Simulation summary

Q: What does RPBE//rev-vdW-DF2 give for O adatom on Ir(111) precovered with 7.8 Cl atoms per nm² (A = 1.03 nm²) (remark: the same calculation in rev-vdW-DF2 missed its lab check on clean surfaces; the layer rearranges into a higher form than its reference, and a lower one may exist; the search may have missed a lower arrangement of the layer)?
A: The formation energy (against H2O(g) and H2(g)) is 1.93 eV and the change in adsorption energy from the clean surface (positive if weaker) is 1.09 eV.

Task: estimate the r2SCAN meta-GGA result for Si on C's site near the interface of SiO2 on 4H-SiC(1-100) (0.7 Å into the 4H-SiC from interface 1, at a site bonded to 4 Si, Fermi level at the VBM of 4H-SiC, against Si and graphite) (remark: one site in one model; includes a wider rearrangement of the stack; not checked against measurements).
Answer: formation energy (charge +2) 3.07 eV and formation energy (charge +1) 3.26 eV

Task: estimate the optB88-vdW//rev-vdW-DF2 result for Rh(CH2CHCH)(CO)2 on the (100) surface of rhodium (remark: the same calculation in rev-vdW-DF2 missed its lab check).
Answer: formation energy (against Rh(s), CH4(g), H2O(g) and H2(g)) 4.10 eV

Q: What does rev-vdW-DF2 give for O(ads) on Mo(321) with an existing CO coverage of 9.0 nm⁻² (A = 1.11 nm²) (remark: this method missed its lab check on clean surfaces; the layer rearranges into a higher form than its reference, and a lower one may exist; the layer has a lower arrangement that the search missed; the search may have missed a lower arrangement of the layer)?
A: The formation energy (against H2O(g) and H2(g)) is -1.42 eV.